Calculated properties

compound  space group  theory  formation energy [eV/atom]
Sm3Ru  Pnma, #62  r²SCAN  -0.25